Simulation summary

Ag2PbGeO4 in P-3m1, trigonal (at 4 GPa) was studied in DFT-PBE, where its N(E) within ~0.2 eV of E_F equals 0.412 states/eV per atom.
Ni in Fm-3m was studied in DFT-r2SCAN, where its N(E) within ~0.2 eV of E_F equals 1.231 states/eV per atom, its mean carrier speed at the Fermi energy equals 3.564 10⁵ m/s, its spin polarization near the Fermi level equals -76.90 % and its largest atomic spin magnetic moment equals 0.812 μ_B. In the lab, it shows an ordered moment of 0.6 μB (fcc, for Ni, 0 K, neutron diffraction).
Within DFT-r2SCAN, NbBGe2 in P3m1, trigonal (keeping the VBGe2 lattice) is found to have a N(E) within ~0.2 eV of E_F of 0.052 states/eV per atom.
TiVC in P3m1, trigonal was studied in DFT-PBE, where its N(E) within ~0.2 eV of E_F equals 1.146 states/eV per atom and its mean carrier speed at the Fermi energy equals 2.086 10⁵ m/s.
Within DFT-PBEsol, hcp technetium is found to have a N(E) within ~0.2 eV of E_F of 0.967 states/eV per atom, a mean carrier speed at the Fermi energy of 5.172 10⁵ m/s and a T_m of 2471 K. In experiments on it, the melting point is 2200 °C.
Cu3Au in Pm-3m, cubic (keeping the Ag3Au lattice) was studied in DFT-PBEsol, where its N(E) within ~0.2 eV of E_F equals 0.341 states/eV per atom.
hexagonal dinickel silicide (at 10 GPa) was studied in DFT-PBE (remark: doubtful: the average over energy may be far from the value at the Fermi level itself, and can even change the other way), where its N(E) within ~0.2 eV of E_F equals 0.549 states/eV per atom.
Pd2Te2SeS in P3m1, trigonal was studied in r2SCAN+rVV10, where its N(E) within ~0.2 eV of E_F equals 0.402 states/eV per atom.
Within DFT (LDA), Ta2WS6 in Cm, monoclinic (+2% (001) biaxial strain) is found to have a N(E) within ~0.2 eV of E_F of 0.553 states/eV per atom.
Within DFT-PBEsol, SnSi3C2Ge2 in Cm, monoclinic is found to have a N(E) within ~0.2 eV of E_F of 0.245 states/eV per atom.
Ni2SbTe2 in P63/mmc, hexagonal was studied in DFT-r2SCAN, where its N(E) within ~0.2 eV of E_F equals 0.442 states/eV per atom.
NbCrCN in P3m1, trigonal (keeping the NbMoCN lattice) was studied in DFT (LDA) (remark: doubtful), where its N(E) within ~0.2 eV of E_F equals 0.526 states/eV per atom and its mean carrier speed at the Fermi energy equals 2.232 10⁵ m/s.